DFT results

With HISS, we obtain for V_{La} in hexagonal La₂O₃ (net spin 1 μB at charge 0 and 0 μB at charge -1, in a metastable form at charge -1) (remark: the same atoms are lower as another defect; such values missed their lab check) a photoluminescence linewidth at 0 K for recombination of a conduction-band electron with the defect in charge state 0 of 0.56 eV. With r2SCAN+rVV10, we obtain for a C atom (bonded to 2 H and 2 C; one of 2 alike) of intact adsorbed BuNH2 on bare Ru(0001) slab (coverage 0.99 per nm²) a shortest C–H bond of 1.10 Å, a maximum C–H bond length of 1.11 Å, an interatomic distance between bonded C atoms of 1.52 Å and a height above the topmost non-hydrogen atom of the adsorbate-free surface of 3.4 Å. With RPBE//r2SCAN+rVV10, we obtain for the etch step Cl2(g) → Cl (held as an anion, near the surface but with no covalent bond to it) + Cl (on its neighbour Si and the site's own Si), with the surface's Si-Si (the named bond) parted (the first reaction of Cl2 near the Si-Si back bond of (*Si)2SiCl2; once the site has reacted with 1 Cl2) on Si(111), with one Cl on each top Si atom (1.15 nm² cell) (remark: not checked against measurements; an adsorbed atom starts beneath the surface; includes the strain of a crowded layer) an adsorption energy before reaction (negative if bound) of 0.10 eV and a reaction energy relative to the separated reactants of 0.63 eV. With r2SCAN + T-matrix and Boltzmann transport, we obtain for As_{Zn} in rhombohedral ZnInGaO₄ (R3m) (ordered model, charge +1, no free-carrier scattering, 1e20 defects/cm³, averaged over directions) (remark: this method missed its lab check on dopants that give free carriers; the defect's scattering is probably a little low; the real, disordered material conducts heat much less well) a κ_lat at 300 K with the defect modeled as a pure force-constant perturbation of 17.7 W/(m·K).